DFT results

Q: What does r2SCAN+U give for NiCo3F8 [P1, #1]?
A: The Pugh ratio (K/G) is 4.39, the longitudinal elastic wave velocity (v_l) is 5.27 km/s, the shear sound velocity is 2.20 km/s, the mean sound speed is 2.49 km/s, the Debye characteristic temperature is 311 K and the theoretical minimum κ_L is 0.95 W/(m·K).

Q: What does DFT-r2SCAN give for AgAsF6 [P-31c]?
A: The E above hull is 0.0 meV atom⁻¹, the cohesive energy of the solid is 3.45 eV/atom and the density is 4.38 g/cm3.